DFT results

- ordered Ta3ZnGa0.5Al1.5 (C2): BEEF-vdW volume per atom 16.6 Å³/atom
- Al5Bi2PSb2 (R3m): PBEsol (remark: without LO-TO splitting) highest Γ-point phonon frequency 408 cm⁻¹
- SrGa2O4 (strontium gallate) (P21): r2SCAN+D3(BJ) formation enthalpy -2.49 eV/atom
- TaW3 (Immm): OFR2 volume per atom 16.2 Å³/atom
- AgCl6Cs2Ga (Fm-3m): evGW0@r2SCAN computed minimum vertical band gap 3.248 eV
- ordered LuCuSTe0.5Se0.5 (Cm): HSE06 (remark: without LO-TO splitting) highest Γ-point phonon frequency 264 cm⁻¹
- Al5LaRh (P4/mmm): SCAN+rVV10 formation enthalpy -0.63 eV/atom
- In2TiF6 (C2/m): r²SCAN (remark: doubtful: it relaxed to a cell whose proportions differ from the given one's by over 8%) isotropic aggregate V_S 1.210 km s⁻¹, Debye temperature Θ_D from the average sound velocity 153.5 K
- AgCu2I4 (P-42m), +1.2% isotropic strain within the (001) plane: GFN1-xTB (tight binding) E_strain 0.904 meV atom⁻¹, ⟨σ_∥⟩ (tension positive) 0.334 GPa
- AsB2P (I-42d), +0.8% isotropic strain within the (100) plane: HSE06 computed minimum vertical band gap 2.088 eV
- Pt2Zr (I4/mmm): MS-B86bl formation enthalpy -1.01 eV/atom
- TiW2 (Fd-3m): WC density of electronic states g(E) within roughly 0.2 eV on either side of the Fermi level 0.481 states/eV per atom
- Nb2N (niobium subnitride) (P63/mmc), using the Mo2N cell parameters: HSE06 computed VBM–CBM gap 0.00 eV [expt.: unstrained Nb2N (hexagonal, P63/mmc): band gap = 0 eV (a metal, no gap)]
- Li2HgSiS2Se2 (Fmm2): PBEsol Debye temperature Θ_D from the average sound velocity 228.0 K
- PtW (Pmma), using the VPt cell parameters: TM average electron speed at the Fermi level 4.261 10⁵ m/s
- NiAuCu2 (R3m): HSE06 (remark: doubtful) formation enthalpy 0.06 eV/atom
- AgAu2Ni (Cm): AM05 (remark: doubtful: it includes the strain energy of another functional's geometry) formation enthalpy 0.10 eV/atom
- ordered Sn0.4Ge0.6 (Imma): AM05 density of electronic states g(E) within roughly 0.2 eV on either side of the Fermi level 0.091 states/eV per atom
- hcp zinc metal (P63/mmc): LDA density of electronic states g(E) within roughly 0.4 eV on either side of the Fermi level 0.175 states/eV per atom, direction-averaged Drude plasma frequency 8.273 eV, free-carrier plasma energy in the ab plane 6.850 eV, ω_p ∥ c 10.56 eV, (ρλ)_avg over directions 11.57 10⁻¹⁶ Ω m², in-plane ρλ product 16.07 10⁻¹⁶ Ω m² [expt.: plasma energy = 10 eV]
- Al5IrNi2Ru2 (P4mm), uniaxial strain ε = -3% along [100]: PET-OMat-S (machine-learned potential) E_strain 8.032 meV atom⁻¹, uniaxial stress (+ tensile, − compressive) -6.753 GPa
- Cs4HgP2 (R-3m): GAM electron band mass 0.28 m₀
- m-hafnium(IV) oxide, uniaxial strain ε = -1.2% along [100]: r²SCAN E_strain 1.355 meV atom⁻¹, uniaxial stress (+ tensile, − compressive) -2.906 GPa
- BaPtSiZn2 (I4mm): PET-OMat-S (machine-learned potential) bulk modulus K 68 GPa
- Sc2Ti2BiSb (I4mm): PBEsol density of electronic states g(E) within roughly 0.2 eV on either side of the Fermi level 1.117 states/eV per atom
- NaPS3 (Immm): r²SCAN wavenumber of the lowest-lying optical phonon at the Brillouin zone centre (negative if imaginary) -69.19 cm⁻¹, ⟨ε_∞⟩ 3.998, static refractive index n(0) averaged over directions 1.999
- B2InTi2 (Cmmm): AM05 formation enthalpy -0.70 eV/atom
- BrCs2F5KMo (I4mm), +1.5% isotropic strain within the (001) plane: HSE06 maximum site-projected spin moment 1.976 μ_B, E_strain 1.174 meV atom⁻¹, ⟨σ_∥⟩ (tension positive) 0.513 GPa
- Tl4AgBr3I2 (C2/m): r²SCAN volume per atom 36.7 Å³/atom
- SnSi4C5 (I-4m2): mBEEF volume per atom 11.3 Å³/atom
- BiCa4OP (I4mm): PBEsol wavenumber of the lowest-lying optical phonon at the Brillouin zone centre (negative if imaginary) 79.59 cm⁻¹
- Ga2Se3 (gallium sesquiselenide) (I41md): r²SCAN computed VBM–CBM gap 2.29 eV [expt.: Ga2Se3 (β, Cc): band gap = 1.98 eV (300 K, indirect, optical absorption)]
- AuI4Rb3 (Cmmm): r²SCAN formation enthalpy -1.34 eV/atom